When orthorhombic Mg7VO8 in Pmmm is calculated with r2SCAN+U, the net magnetization is 0.00 μ_B/atom.
We ran r2SCAN+rVV10 on triclinic La2SnO5 in P-1 and found that its D_calc is 6.86 g/cc, its E_hull (compound itself excluded from the hull) is 47 meV atom⁻¹ and its cohesive energy per atom is 6.37 eV per atom.
When the (112) tetragonal Ni6PtGa surface in P4/mmm is calculated with GGA-PBEsol, the vacuum work function is 5.16 eV.
When orthorhombic SnMoO4 in Pmn21 is calculated with r2SCAN+U, the D_calc is 6.51 g/cc.
We ran r²SCAN on monoclinic KBa5Hf4OsReO18 in P2/m and found that its net magnetization is 0.00 μ_B/atom.
We ran r²SCAN on MgCuZn3 in R3m and found that its cell volume per atom is 14.6 Å^3/atom.
When rhombohedral CaSn2Se4F2 in R-3m is calculated with r2SCAN+rVV10, the D_calc is 5.22 g/cc, the E_hull (compound itself excluded from the hull) is 76 meV atom⁻¹ and the cohesive energy per atom is 4.06 eV per atom.
When hexagonal Tl3MnO4 in P63 is calculated with r2SCAN+U+rVV10, the calculated electronic band gap is 1.60 eV.
We ran HSE on tetragonal Zn6Mn2As2Te5 in P42/nmc and found that its calculated E_g^dir is 1.73 eV and its calculated energy gap including spin-orbit interaction is 1.62 eV.
When orthorhombic Sr3WP4 in Pnma is calculated with r²SCAN, the cell volume per atom is 26.1 Å^3/atom.
We ran r2SCAN+rVV10 on orthorhombic LuMgTiH7 in C2221 and found that its enthalpy of formation is -0.34 eV per atom.
When monoclinic TiW6O2N10 in C2/m is calculated with HSE, the calculated E_g^dir is 0.82 eV, the D_calc is 11.47 g/cc and the E_hull (compound itself excluded from the hull) is 100 meV atom⁻¹.
When tetragonal YZn3Ga in I4mm (spin-restricted) is calculated with r2SCAN+rVV10, the enthalpy of formation is -0.47 eV per atom.
We ran r²SCAN on tetragonal La3Sn in I-4 (spin-restricted) and found that its D_calc is 6.30 g/cc, its cohesive energy per atom is 4.27 eV per atom and its total DOS at the Fermi energy is 1.306 per eV per atom.
When triclinic LiTi(HF2)F4 in P-1 is calculated with HSEsol, the cell volume per atom is 15.3 Å^3/atom.
When monoclinic ScSbS3 in P21/m is calculated with r2SCAN+rVV10, the calculated E_g^dir is 1.54 eV.
We ran r²SCAN on Mn2ZnAl in P4/mmm and found that its enthalpy of formation is -0.19 eV per atom.
We ran GGA-PBEsol on CaMgCoNi3 in R3m and found that its calculated electronic band gap is 0.00 eV.
When the (110) surface of LaSbS in P4/nmm is calculated with r2SCAN+rVV10, the vacuum work function is 3.90 eV.
When ZnNi3O4 in P4/mmm is calculated with r2SCAN+U, the D_calc is 6.82 g/cc and the E_hull (compound itself excluded from the hull) is 27 meV atom⁻¹.
We ran r2SCAN+U on tetragonal BeMn4SiB4PoO12 in I-4 and found that its D_calc is 4.34 g/cc.
When triclinic Zr2Mo2Si in P-1 is calculated with r²SCAN, the cell volume per atom is 18.0 Å^3/atom.
When triclinic HfMn2C2 in P-1 is calculated with r²SCAN (remark: the magnetic order is undecided), the maximum magnetic moment on an individual atom is 2.71 μB, the J_s is 0.99 T, the abs(P(E_F)) is 8 % and the energy of the lowest non-ferromagnetic order relative to the ferromagnetic state is 0.0 meV per magnetic atom.
When Ti3Nb2Mn6Zn in P-3m1 is calculated with r²SCAN, the D_calc is 6.77 g/cc, the cohesive energy per atom is 4.04 eV per atom and the total DOS at the Fermi energy is 0.857 per eV per atom.
When monoclinic AlMo4N5 in Pm is calculated with r²SCAN, the D_calc is 8.23 g/cc, the E_hull (compound itself excluded from the hull) is 69 meV atom⁻¹ and the total DOS at the Fermi energy is 0.28 per eV per atom.
We ran r²SCAN on tetragonal Ni3Pd4Cu in P4mm and found that its G is 65 GPa and its elastic modulus is 175 GPa.
When triclinic In2CrO3 in P-1 is calculated with r2SCAN+U (remark: the magnetic order is undecided), the maximum magnetic moment on an individual atom is 2.47 μB, the J_s is 0.40 T, the abs(P(E_F)) is 2 % and the energy of the lowest non-ferromagnetic order relative to the ferromagnetic state is 0.0 meV per magnetic atom.
When tetragonal Ac2FeAlO6 in P4/mbm is calculated with r2SCAN+U, the cell volume per atom is 12.1 Å^3/atom.
We ran r2SCAN+U on orthorhombic CoGaNbO6 in Pna21 and found that its cell volume per atom is 11.9 Å^3/atom.
We ran r2SCAN+rVV10 on rhombohedral ScIn3Se6 in R-3m and found that its net magnetization is 0.00 μ_B/atom.
When Sn2GeO4 in Cc is calculated with r2SCAN+rVV10, the net magnetization is 0.00 μ_B/atom.
We ran r²SCAN on GaMoO2 in P21/m and found that its D_calc is 6.99 g/cc, its E_hull (compound itself excluded from the hull) is 85 meV atom⁻¹, its cohesive energy per atom is 5.17 eV per atom and its total DOS at the Fermi energy is 0.10 per eV per atom.